First-principles data

r2SCAN run on Y diffusion along the coincidence interface of Rh(111) with O-terminated α-quartz SiO2(0001), 13:4 surface unit cells, twist angle 13.9°, in-plane strain in SiO2 of -1.5% and -1.5% (remark: this method missed its lab check; an idealized interface; metastable, as the host can rebuild around the defect; the defect probably lies lower away from the interface) finished: barrier to yttrium migration by an interstitial or interstitialcy mechanism along [-101] = 3.50 eV, barrier to yttrium migration by an interstitial or interstitialcy mechanism along [1-21] = 3.50 eV
r²SCAN+rVV10 with PBEsol's Born charges and ε∞ run on Si-alloyed BaTiO3 perovskite with 1 Si on the Ti sublattice per 8 formula units, stress-free, space group Cm, pseudocubic axes a ≤ b ≤ c, single domain at 0 K and fixed strain (remark: this method missed its lab check; functionals give different forms of the perovskite cell; functionals disagree on how polar it is; the cell is polar, so this may be a frozen ferroelectric's response) finished: effective k value along c over ±1 MV/cm = 25.3, induced dipole moment per unit volume at 1 MV/cm along +c or −c, whichever is dielectrically stiffer = 2.05 μC/cm², W_st at 1 MV/cm (along c, stiffer sense) = 1.01 J/cm³, polarization change ΔP from 0 to 1 MV/cm along the softer of the ±c directions = 2.25 μC/cm², electrostatic energy density stored under a field of 1 MV/cm applied in the softer sense of the c axis = 1.15 J/cm³
HSE06 ΔSCF run on SiO2 on diamond(111), Si atom (bonded to 4 O at 1.60 to 1.62 Å; 4.4 Å into the amorphous SiO2 from the interface) in a stack (remark: atoms' shifts narrowly missed their lab check; one small model of the interface; the frozen core made Si's shifts 12% too large in test molecules) finished: Si 2p binding energy shift relative to the average inside the amorphous SiO2 = -0.15 eV
HSE06 run on Si2N2O in Cmc21, B on Si's site next to N on O's site, in its lowest form at each charge (remark: the supercell may bias an open shell's anisotropy; not checked against measurements) finished: lowest principal value of the force dipole tensor at defect charge q = +1, Fermi level at the top of the valence band (positive when it dilates the crystal) = -5.6 eV, middle eigenvalue of the elastic dipole tensor, charge state +1, E_F at the valence band maximum (positive for lattice expansion) = -1.5 eV, maximum principal elastic dipole, charge +1, E_F − E_VBM = 0 (positive for expansion) = 0.9 eV
LC-ωPBE-D3(BJ)/SMD//B3LYP-D4 run on aqueous-phase F⁻ attack that cleaves the Si–N bond of the SiN_x model cluster Si(NH2)2(OH)-NHSiH3, 1 M etchant, no further explicit water, associative path (remark: this method missed its lab check; the change with temperature is unreliable; with so few waters the barrier may be far off; ωB97M-V's Si-N barriers are far below those from measured etch rates) finished: log₁₀(k_TST/s⁻¹) per bond (80 °C, [etchant] = 1 M) = 0.5
PBEsol on HSE06 geometries run on rutile SnO2 in P42/mnm, tetragonal, gold atom occupying a tin lattice site (Au_{Sn}), charge -1, spin 1, about D2h symmetry, nucleus: Sn with 6 O at 2.02 to 2.07 Å, 3.72 Å from the atom with the most spin, mean of 4 alike (remark: the ground state is unsure) finished: ∫(ρ↑ − ρ↓) dV over the atom's Voronoi cell = 0.004 electrons
RPBE//rev-vdW-DF2 run on surface reaction CNH2_ads → NH2_ads + C_ads over Pt(111) (remark: not checked against measurements) finished: reaction energy with each species adsorbed separately = 1.07 eV
TASK on r²SCAN geometries run on C-doped GaP (F-43m, 7.7×10²⁰ cm⁻³, 3.12% of P sites substituted), neutral dopants in a periodic supercell, undoped r2SCAN lattice parameters, without SOC (remark: not checked against measurements) finished: root-mean-square matrix element for hole scattering by dopants, multiplied by the cell volume, at wavevector transfer 0.58 Å⁻¹ and 0.27 eV from the band edge = 31 eV Å³
PBEsol ΔSCF on r²SCAN geometries run on Al1 N1, pair made of an yttrium atom occupying an aluminum lattice site and a native nitrogen interstitial (Y_{Al}–N_{i}), charge -3, atom: N with 5 Al at 2.00 to 2.02 Å, 1 Y at 2.13 Å and 3 N at 2.28 to 2.39 Å, part of the defect (remark: such values missed their lab check) finished: N 1s core-level binding energy shift from the defect-free crystal = -3.28 eV
r²SCAN with HSE06 band edges run on ordered Hf0.5Zr0.5O2 in P21, monoclinic, sodium atom occupying a zirconium lattice site (Na_{Zr}), atomically ordered alloy (remark: the host's gap may be too narrow; the carriers probably lie mostly on the host's atoms) finished: (+/-) CTL above the VBM = 1.11 eV, (+/-) CTL below the CBM = 4.60 eV
r2SCAN run on a-InZnO (In:Zn = 2:1), In atom (bonded to 5 O; to 6 O without the defect; 2.73 Å from the defect) at an O vacancy holding two H (charge +2; as one H on metal and a hydroxyl; the missing O was bonded to 4 In; nearest metals In at 2.1 Å, In at 2.3 Å, In at 2.3 Å, In at 2.7 Å and Zn at 3.7 Å) (remark: such values missed their lab check, which had only other elements; a learned potential made the glass) finished: ¹¹⁵In nuclear quadrupole coupling constant (C_Q) = -119 MHz, quadrupole asymmetry parameter η = 0.40
detailed balance with unit sticking on rev-vdW-DF2 run on CH3CH2NH2 adsorbed on Co/Si-terminated CoSi2(110) (remark: this method missed its lab check on binding energies) finished: log10 k_des (s⁻¹) at 200 °C = 4.7, log10 k_des (s⁻¹) at 300 °C = 6.8, log10 k_des (s⁻¹) at 400 °C = 8.3
r²SCAN molecular dynamics run on initially clean Mo(110) surface with H at a coverage of 7.2 × 10¹⁴ cm⁻², recoil ejection of Mo from the surface, Mo kicked along the outward surface normal, bonded to the surface by 10 Mo-Mo and 2 Mo-H bonds, 1.11 Å beneath the topmost atom, 0.84 nm² supercell, T = 0 K (remark: not checked against measurements) finished: estimated outward kinetic energy of the ejected Mo atom after a recoil of 8.211 eV = 0.28 eV, estimated outward kinetic energy of the ejected Mo atom after a recoil of 10.94 eV = 3.10 eV
HSE06 on r²SCAN+rVV10 geometries run on a free-standing (010) film of 2 cation layers cut from polar orthorhombic (Pca21) HfO2, polar axis c, bare (remark: not checked against measurements; it may have no barrier to the lower form; only metastable) finished: specific surface energy (mean of both faces) = 1.79 J/m2, total energy relative to the bulk m-phase (P21/c) = 1545.4 meV per cation, absolute vacuum-level difference between the two surfaces = 0.01 eV
r²SCAN with HSE06 band edges run on quartz-type GeO2, argon interstitial defect (Ar_{i}) (remark: the carriers may be the host's own; a lower state may be missing; a further charge may be stable) finished: lowest thermodynamically stable charge state = 0.00 e
r2SCAN run on a Ga dangling bond (backed by three N) near the interface of SiO2 on the polar faces of Al0.25Ga0.75N, 0.6 Å into the Al0.25Ga0.75N from interface 1, the metal face, (0001), of Al0.25Ga0.75N against SiO2, total charge 0, reaction: Ga• + HCl → Ga-Cl + H (remark: one path at one site in one model; may include a change elsewhere in the stack; not checked against measurements) finished: reaction energy from isolated reactants to isolated products = 0.03 eV